DFT results

| Crystal | Space group | Case | Theory | Remark | Surface formation energy [J m-2] | measured |
|---|---|---|---|---|---|---|
| NaYO<sub>2</sub> (sodium yttrium oxide) | No. 166 | (11-20) face, thickness t = 6.8 Å | MACE-MPA-0 (machine-learned potential) | - | 1.30 | - |
| (001)-oriented pyrite iron(II) disulfide surface | No. 205 | thickness t = 10.7 Å | PBE | doubtful: it includes the strain energy of another functional's geometry | 1.28 | - |
| LaBi3 | Pm-3m | (111) surface, 8.7 Å film | PET-MAD-S 1.6 (machine-learned potential) | - | 0.37 | - |
| NaFeAs (sodium iron arsenide) | No. 129 | (100) face, thickness t = 9.7 Å | PBE | doubtful: it includes the strain energy of another functional's geometry | 0.98 | - |
| (11-20)-oriented ordered Mg<sub>0.5</sub>Zn<sub>0.5</sub>O surface | No. 187 | thickness t = 3.5 Å | PET-OMat-S (machine-learned potential) | - | 0.99 | - |
| (110)-oriented L10 PdPt surface | - | thickness t = 9.7 Å | EAM (force field) | - | 2.02 | - |
| white tin (tin) | - | (110) face, thickness t = 8.4 Å | PBE | - | 0.51 | Sn (I41/amd): mean surface energy = 0.69 J/m² |
| B2 ScAg | Pm-3m | (110) surface, 9.6 Å film | r2SCAN+rVV10 | doubtful: it includes the strain energy of another functional's geometry | 1.41 | - |
| (010)-oriented monoclinic lithium metazirconate surface | No. 15 | thickness t = 13.6 Å | PBEsol | doubtful: it includes the strain energy of another functional's geometry | 2.59 | - |
| (11-20)-oriented PbCdTe<sub>2</sub> surface | No. 166 | thickness t = 8.8 Å | LDA | doubtful: it includes the strain energy of another functional's geometry | 0.37 | - |
| Ti2Ni2In | P42/mnm | (100) surface, 10.3 Å film | PBEsol | - | 2.18 | - |
| HfWCo2Si2 | Pmc21 | (010) surface, 14.1 Å film | PET-OMat-S (machine-learned potential) | - | 2.50 | - |
| (010)-oriented TiTaSi<sub>2</sub> surface | No. 187 | thickness t = 7.3 Å | r2SCAN | doubtful: it includes the strain energy of another functional's geometry | 1.96 | - |
| (110)-oriented Ni<sub>2</sub>ZnGa surface | No. 123 | thickness t = 6.1 Å | SevenNet-0 (machine-learned potential) | - | 1.18 | - |
| rock-salt PbS | Fm-3m | (001) surface, 11.7 Å film | LDA | - | 0.30 | - |
| TiSi (titanium monosilicide) | No. 65 | (010) face, thickness t = 8.3 Å | PBEsol | - | 1.39 | - |
| (100)-oriented ordered Sn<sub>0.5</sub>Si<sub>0.5</sub>O<sub>2</sub> surface | No. 31 | thickness t = 4.4 Å | MACE-MPA-0 (machine-learned potential) | - | 1.27 | - |
| (110)-oriented bcc tantalum metal surface | - | thickness t = 11.6 Å | LDA | doubtful: it includes the strain energy of another functional's geometry | 2.66 | Ta (bcc, Im-3m): mean surface energy = 2.8 J/m² |
| (11-20)-oriented ScVNO surface | No. 160 | thickness t = 4.5 Å | PET-OMAD-S (machine-learned potential) | - | 2.01 | - |
| GaAlN2 | P3m1 | (11-20) surface, 6.2 Å film | LDA | - | 2.31 | - |
| (11-20)-oriented ordered Mg<sub>0.25</sub>Zn<sub>0.75</sub>O surface | No. 156 | thickness t = 8.2 Å | rigid-ion Morse (force field) | - | 1.27 | - |
| (100)-oriented Pt2Mo-type VNi<sub>2</sub> surface | No. 71 | thickness t = 3.8 Å | LDA | doubtful: it includes the strain energy of another functional's geometry | 3.18 | - |
| TiGeSi | Fdd2 | (010) surface, 4.3 Å film | WC | doubtful: it includes the strain energy of another functional's geometry | 1.73 | - |
| Ni2GeSi | Pmm2 | (110) surface, 4.6 Å film | PBEsol | doubtful: it includes the strain energy of another functional's geometry | 1.25 | - |
| (010)-oriented K<sub>2</sub>BiSbTe<sub>4</sub> surface | No. 12 | thickness t = 4.5 Å | PBEsol | - | 0.22 | - |
| (111)-oriented antifluorite rubidium sulphide surface | No. 225 | thickness t = 9.0 Å | PBE | - | 0.15 | - |
| NiAs-type AlAs | P63/mmc | (11-20) surface, 5.6 Å film | PBE | doubtful: it includes the strain energy of another functional's geometry | 0.74 | - |
| (11-20)-oriented WC-type vanadium mononitride surface | - | thickness t = 8.1 Å | PBE | doubtful: it includes the strain energy of another functional's geometry | 3.30 | - |
| (10-11)-oriented Au<sub>4</sub>Ag surface | No. 166 | thickness t = 5.0 Å | EAM (force field) | - | 1.04 | - |
| (010)-oriented CuGaSSe surface | No. 9 | thickness t = 3.8 Å | SevenNet-0 (machine-learned potential) | - | 0.28 | - |
| (0001)-oriented alpha-quartz silicon dioxide surface | - | thickness t = 7.3 Å | r2SCAN | doubtful: it includes the strain energy of another functional's geometry | 2.58 | SiO2 (quartz, P3121): mean surface energy = 0.78 J/m² (powder) |
| (010)-oriented LiB<sub>2</sub>C<sub>4</sub> surface | No. 38 | thickness t = 11.8 Å | PBEsol+D3 | doubtful: it includes the strain energy of another functional's geometry | 4.07 | - |